Compound  Method  Remark  Result
Cu2HgSiTe4(001) [I-42m] with a CsF(100) [Fm-3m] overlayer  r2SCAN+rVV10 with HSE06 band edges  -  VBO (CsF relative to Cu2HgSiTe4) -3.88 eV; CBO (CsF relative to Cu2HgSiTe4) 2.77 eV
InAs/In0.5625Al0.4375As heterojunction on In0.81Al0.19As(001)  HSE06 + SOC  -  CBO (In0.5625Al0.4375As relative to InAs) 0.573 eV; VBO (InAs relative to In0.5625Al0.4375As) 0.250 eV; computed Eg(InAs) 0.313 eV; computed Eg(In0.5625Al0.4375As) 1.14 eV
PdTe2(0001) [P-3m1] grown on BaTe(100) [Fm-3m]  r2SCAN+rVV10  this method failed a lab check: work of separation  interface separation energy 0.478 J/m^2
RuP2(010) [Pnnm] grown on MgTi2O5(001) [Cmcm]  r2SCAN+rVV10  -  interface separation energy 0.888 J/m^2; minimum atom–atom distance between film and substrate 2.62 Å; interface dipole potential step ΔV 1.42 eV